With ωB97M-V/C-PCM//B3LYP-D4, we obtain for the aqueous oxidation of the Si-H bond of Si-H at a corner of a ten-atom cage cut from silicon and capped with H, as on a (111) face (a cluster model of silicon) by H2O2 with NH3 (3 further explicit waters, etchant at 1 mol/L, its parts already together, multistep oxidation) (remark: this method missed its lab check; the change with temperature is unreliable; probably too high, as this functional overestimates saddles with a long O-O bond) a log₁₀(k_TST/s⁻¹) per bond (80 °C, [preassociated etchant] = 1 M) of -7.1. With LC-ωPBE-D3(BJ)/SMD//B3LYP-D4, we obtain for Si-O bond scission in Si(CH3)2(OH)-OSiH3 (low-k SiCOH cluster model) by aqueous OH⁻ in the presence of N(CH3)4⁺ (associative mechanism, 3 additional explicit waters, preformed etchant complex at 1 mol/L) (remark: this method missed its lab check; the change with temperature is unreliable) a log₁₀(k_TST/s⁻¹) per bond (80 °C, [preassociated etchant] = 1 M) of 2.4. With LC-ωPBE-D3(BJ)/SMD//B3LYP-D4, we obtain for Si-N bond breaking by HF(aq) plus H3O⁺(aq) in SiCN modeled as a SiF3-NHCH3 cluster (associative mechanism, 3 additional explicit waters, preformed etchant complex at 1 mol/L) (remark: this method missed its lab check; the change with temperature is unreliable; ωB97M-V's Si-N barriers are far below those from measured etch rates) a log₁₀(k_TST/s⁻¹) per bond (80 °C, [preassociated etchant] = 1 M) of 1.2. With LC-ωPBE-D3(BJ)/SMD//B3LYP-D4, we obtain for nucleophilic cleavage of the Si–Cl bond in Si(SiH3)3–Cl (a cluster model for Si following a halogen etch) by the F⁻ anion in aqueous media (microsolvated by 2 extra waters, 1 mol/L etchant, associative route) (remark: this method missed its lab check; the change with temperature is unreliable; rough, as its top isn't a saddle) a log10 of the pseudo-first-order Eyring rate constant per bond in s⁻¹ at 80 °C and 1 mol/L etchant of 7.0. With LC-ωPBE-D3(BJ)/SMD//B3LYP-D4, we obtain for aqueous-phase Si–O bond breaking in the Si(OH)3-OB(OH)2 borosilicate-glass cluster model by HF and H3PO4 (associative mechanism, 3 additional explicit waters, preformed etchant complex at 1 mol/L) (remark: this method missed its lab check; the change with temperature is unreliable) a log₁₀(k_TST/s⁻¹) per bond (80 °C, [preassociated etchant] = 1 M) of 1.3 and a log₁₀(k_TST/s⁻¹) per bond (160 °C, [preassociated etchant] = 1 M) of 1.4. With r2SCAN-D4/SMD//B3LYP-D4, we obtain for the NH3-assisted Si(NH2)(OH)2-NH2 + H2O reaction (aqueous Si–N cleavage, silicon nitride cluster model) (microsolvated by 3 extra waters, 1 mol/L etchant, associative route) (remark: this method missed its lab check; the change with temperature is unreliable; ωB97M-V's Si-N barriers are far below those from measured etch rates) a log10 of the pseudo-first-order Eyring rate constant per bond in s⁻¹ at 80 °C and 1 mol/L etchant of 5.3. Calculations on Si–Ge oxidation by HO2⁻(aq) in SiGe modeled as the SiH2(GeH3)-GeH3 cluster (stepwise oxidation, etchant concentration 1 mol/L, no extra explicit H2O) with PBE0-D3(BJ)/SMD//B3LYP-D4 (remark: this method missed its lab check; the change with temperature is unreliable; another path, with a much lower barrier, may be taken instead; with so few waters the barrier may be far off; ωB97M-V's barriers for Ge and SiGe are far above those from measured etch rates) yield a log10 of the pseudo-first-order Eyring rate constant per bond in s⁻¹ at 80 °C and 1 mol/L etchant of 7.3. Calculations on the aqueous cleavage of the Hf-O bond of Hf(OH)3-OTi(OH)3 (a cluster model of doped or mixed HfO2) by HCl (1 M pre-complexed etchant, +3 explicit H2O, new metal-ligand bond forms first) with PBE0-D3(BJ)/SMD//B3LYP-D4 (remark: this method missed its lab check; the metal has fewer neighbors than in many solids, so may react far more easily than its film; the metal may hold too few waters; ωB97M-V's barriers on metals are below measured ones; forms with a further bridge, which can be much lower, were left out) yield a log₁₀(k_TST/s⁻¹) per bond (25 °C, [preassociated etchant] = 1 M) of -0.2. With ωB97M-V/C-PCM//B3LYP-D4, we obtain for the aqueous cleavage of the Zr-N bond of ZrF3-NHZr(OH)3 (a cluster model of the oxidised surface of a nitride of Zr) by OH⁻ (3 further explicit waters, etchant at 1 mol/L, hydrolysis) (remark: this method missed its lab check; the change with temperature is unreliable; the metal has fewer neighbors than in many solids, so may react far more easily than its film; the metal may hold too few waters; ωB97M-V's barriers on metals are below measured ones; forms with a further bridge, which can be much lower, were left out) a log10 of the pseudo-first-order Eyring rate constant per bond in s⁻¹ at 80 °C and 1 mol/L etchant of -2.4. Calculations on F⁻ attack on a NbO(OH)2-ONbO(OH)2 cluster representing Nb2O5 with Nb–O bond rupture in aqueous medium (microsolvated by 3 extra waters, 1 mol/L etchant, metal binds the entering ligand first) with ωB97M-V/C-PCM//B3LYP-D4 (remark: this method missed its lab check; the change with temperature is unreliable; rough, as its top isn't a saddle; the metal has fewer neighbors than in many solids, so may react far more easily than its film; the metal may hold too few waters; ωB97M-V's barriers on metals are below measured ones; forms with a further bridge, which can be much lower, were left out) yield a log10 of the pseudo-first-order Eyring rate constant per bond in s⁻¹ at 80 °C and 1 mol/L etchant of 4.5. With DLPNO-CCSD(T)/CBS//B3LYP-D4 plus ωB97M-V/SMD solvation, we obtain for the wet-etch reaction in which aqueous OH⁻ breaks the Si-Si bond of silicon modeled as a SiH2(SiH3)-SiH3 cluster (microsolvated by 4 extra waters, 1 mol/L etchant, associative route) (remark: this method missed its lab check; the change with temperature is unreliable) a log10 of the pseudo-first-order Eyring rate constant per bond in s⁻¹ at 80 °C and 1 mol/L etchant of 2.8. With r2SCAN-D4/SMD//B3LYP-D4, we obtain for the oxidation of the Si–Ge bond in SiGe (modeled by the cluster SiH2(OH)-GeH3) by H2O2 combined with NH3 in aqueous solution (+3 explicit H2O, [preassociated etchant] = 1 M, stepwise oxidation) (remark: this method missed its lab check; the change with temperature is unreliable; ωB97M-V's barriers for Ge and SiGe are far above those from measured etch rates) a log₁₀(k_TST/s⁻¹) per bond (80 °C, [preassociated etchant] = 1 M) of 7.6. With PBE0-D3(BJ)/SMD//B3LYP-D4, we obtain for rupture of the silicon–carbon bond of the low-k organosilicate model compound Si(OH)3-CH3 by HF in an aqueous medium (no further explicit waters, etchant at 1 mol/L, associative path) (remark: this method missed its lab check; the change with temperature is unreliable) a log10 of the pseudo-first-order Eyring rate constant per bond in s⁻¹ at 80 °C and 1 mol/L etchant of -10.7. With r2SCAN-D4/SMD//B3LYP-D4, we obtain for the wet-etch step in which aqueous H3O⁺ hydrolyzes the Si-C bond of a SiF3-CH2Si(OH)3 cluster representing SiC or SiCO (microsolvated by 3 extra waters, 1 mol/L etchant, associative route) (remark: this method missed its lab check; the change with temperature is unreliable; probably too high, as the hydronium must stay beside the bond) a log10 of the pseudo-first-order Eyring rate constant per bond in s⁻¹ at 80 °C and 1 mol/L etchant of -13.2 and a log10 of the pseudo-first-order Eyring rate constant per bond in s⁻¹ at 160 °C and 1 mol/L etchant of -10.5. Calculations on the aqueous-phase hydrolysis of the Zr-O linkage by water in the ZrF3-OZr(OH)3 cluster representing ZrO2 (extra explicit H2O: 3, medium: pure water, reaction: hydrolysis) with r2SCAN-D4/SMD//B3LYP-D4 (remark: this method missed its lab check; the change with temperature is unreliable; the metal has fewer neighbors than in many solids, so may react far more easily than its film; the metal may hold too few waters; ωB97M-V's barriers on metals are below measured ones; forms with a further bridge, which can be much lower, were left out) yield a log10 of the reaction rate per bond in 1/s from the Eyring equation for pure water at 80 °C of 6.0 and a log10 of the reaction rate per bond in 1/s from the Eyring equation for pure water at 160 °C of 7.4. With PBE0-D3(BJ)/SMD//B3LYP-D4, we obtain for aqueous-phase silicon–oxygen bond scission by H3PO4 with H3O⁺ participation in silicon oxynitride modeled as the Si(NH2)3-OSiH3 cluster (associative mechanism, 3 additional explicit waters, preformed etchant complex at 1 mol/L) (remark: this method missed its lab check; the change with temperature is unreliable; probably overstates the barrier, as another protonated group would leave first) a log₁₀(k_TST/s⁻¹) per bond (80 °C, [preassociated etchant] = 1 M) of 2.2 and a log₁₀(k_TST/s⁻¹) per bond (160 °C, [preassociated etchant] = 1 M) of 4.1. With ωB97M-V/C-PCM//B3LYP-D4, we obtain for the aqueous cleavage of the Si-N bond of SiF3-N(SiH3)2 (a cluster model of silicon nitride) by acid hydrolysis with H3O⁺ (1 further explicit water, etchant at 1 mol/L, associative path) (remark: this method missed its lab check; the change with temperature is unreliable; with so few waters the barrier may be far off; ωB97M-V's Si-N barriers are far below those from measured etch rates) a log10 of the pseudo-first-order Eyring rate constant per bond in s⁻¹ at 80 °C and 1 mol/L etchant of -3.4 and a log10 of the pseudo-first-order Eyring rate constant per bond in s⁻¹ at 160 °C and 1 mol/L etchant of -1.8. Calculations on the aqueous cleavage of the Si-Ge bond of Si(OSiH3)2(GeH3)-GeH3 (a cluster model of SiGe under its native oxide) by F⁻ (3 further explicit waters, etchant at 1 mol/L, associative path) with ωB97M-V/SMD//B3LYP-D4 (remark: this method missed its lab check; the change with temperature is unreliable; ωB97M-V's barriers for Ge and SiGe are far above those from measured etch rates) yield a log10 of the pseudo-first-order Eyring rate constant per bond in s⁻¹ at 80 °C and 1 mol/L etchant of 5.5. With DLPNO-CCSD(T)/CBS//B3LYP-D4 plus ωB97M-V/SMD solvation, we obtain for aqueous acid attack by H3O⁺ on cluster-modeled SiBN (SiF3-NHBH2) with hydrolytic Si-N bond rupture (microsolvated by 3 extra waters, 1 mol/L etchant, associative route) (remark: this method missed its lab check; the change with temperature is unreliable; probably too high, as the hydronium must stay beside the bond; ωB97M-V's Si-N barriers are far below those from measured etch rates) a log10 of the pseudo-first-order Eyring rate constant per bond in s⁻¹ at 80 °C and 1 mol/L etchant of -3.0 and a log10 of the pseudo-first-order Eyring rate constant per bond in s⁻¹ at 160 °C and 1 mol/L etchant of -1.8. Calculations on SiH2(SiH3)-H + HF2⁻ + NH4⁺ (aq), Si-H bond cleavage (Si cluster) (associative mechanism, 3 additional explicit waters, preformed etchant complex at 1 mol/L) with PBE0-D3(BJ)/SMD//B3LYP-D4 (remark: this method missed its lab check; the change with temperature is unreliable) yield a log₁₀(k_TST/s⁻¹) per bond (80 °C, [preassociated etchant] = 1 M) of 0.9. Calculations on Ge–H bond oxidation in Ge(GeH3)3-H (germanium cluster model) by aqueous H2SO5 (one-step oxidation by 1 molar preassociated etchant with 3 added explicit waters) with PBE0-D3(BJ)/SMD//B3LYP-D4 (remark: this method missed its lab check; the change with temperature is unreliable; B3LYP-D4 and ωB97M-V disagree, so the saddle may be misplaced; ωB97M-V's barriers for Ge and SiGe are far above those from measured etch rates) yield a log₁₀(k_TST/s⁻¹) per bond (80 °C, [preassociated etchant] = 1 M) of -0.7 and a log₁₀(k_TST/s⁻¹) per bond (130 °C, [preassociated etchant] = 1 M) of -0.1. With LC-ωPBE-D3(BJ)/SMD//B3LYP-D4, we obtain for aqueous F⁻ etching of the Si-N bond in the Si(NH2)2-NH segment of the cyclic silicon nitride model cluster Si(NH2)2NH(SiH2NH)3 (microsolvated by 3 extra waters, 1 mol/L etchant, associative route) (remark: this method missed its lab check; the change with temperature is unreliable; ωB97M-V's Si-N barriers are far below those from measured etch rates) a log10 of the pseudo-first-order Eyring rate constant per bond in s⁻¹ at 80 °C and 1 mol/L etchant of -2.7. Calculations on the HF/H3O⁺ etching of the Ge-H bond of the Ge(SiH3)3-H cluster (model for SiGe) in water (explicit solvation by 3 extra waters, 1 molar etchant in preassociated form, direct channel, not via an adduct) with LC-ωPBE-D3(BJ)/SMD//B3LYP-D4 (remark: this method missed its lab check; the change with temperature is unreliable; ωB97M-V's barriers for Ge and SiGe are far above those from measured etch rates) yield a log₁₀(k_TST/s⁻¹) per bond (80 °C, [preassociated etchant] = 1 M) of -10.3. Calculations on aqueous acid attack by H3O⁺ on cluster-modeled HfO2 (Hf(OH)F2-OHf(OH)3) with hydrolytic Hf-O bond rupture (3 more waters included explicitly, 1 mol dm⁻³ etchant, proceeds by hydrolysis) with PBE0-D3(BJ)/SMD//B3LYP-D4 (remark: this method missed its lab check; the change with temperature is unreliable; the metal has fewer neighbors than in many solids, so may react far more easily than its film; the metal may hold too few waters; ωB97M-V's barriers on metals are below measured ones; forms with a further bridge, which can be much lower, were left out) yield a log10 of the pseudo-first-order Eyring rate constant per bond in s⁻¹ at 80 °C and 1 mol/L etchant of 3.5 and a log10 of the pseudo-first-order Eyring rate constant per bond in s⁻¹ at 160 °C and 1 mol/L etchant of 5.2.